Simulation summary

r2SCAN run on LaMnRuAs2 (I-4m2) finished: mean Bader basin volume (La) = 22.4 Å³, mean Bader basin volume (Mn) = 11.8 Å³, mean Bader basin volume (Ru) = 19.0 Å³, mean Bader basin volume (As) = 21.9 Å³